Calculations on InGa4P4Sb in R3m with PBEsol yield a G_Hill of 39.47 GPa, an isotropic Young's modulus in the Voigt–Reuss–Hill (VRH) scheme of 99.84 GPa, a C11 of 128.4 GPa, a C12 of 44.63 GPa, a C13 of 35.82 GPa and a C33 of 147.7 GPa. With PET-OMat-S (machine-learned potential), we obtain for Co5Pt in Cmmm a G_Hill of 93.08 GPa, an isotropic Young's modulus in the Voigt–Reuss–Hill (VRH) scheme of 232.5 GPa, a polycrystalline Poisson's ratio ν (Hill average) of 0.249, a longitudinal sound speed in the polycrystalline material of 4.913 km/s, a transverse sound velocity vt of the polycrystalline aggregate of 2.840 km/s and a Debye temperature from elastic constants of 412.9 K.